Calculated properties

## low-density a-InGaZnO$_{4}$ model with ρ = 4.75 g·cm⁻³, O vacancy (charge +1; the missing O was bonded to 2 In, 1 Ga and 1 Zn; nearest metals Ga at 2.1 Å, In at 2.1 Å, Zn at 2.6 Å, In at 2.6 Å and Zn at 3.5 Å)
LAK on r2SCAN geometries results
remark: not checked against measurements; a learned potential made the glass; this form is never the stable one in HSE06
second-moment width √M$_{2}$ of the full In, Ga and H ESR hyperfine envelope: 199.4 mT
root-mean-square width of the entire electron spin resonance spectrum arising from indium, gallium and hydrogen hyperfine interactions (neglecting the nucleus that broadens it most): 30.2 mT
spin participation ratio (as a fraction of a cell of about 170 atoms): 0.068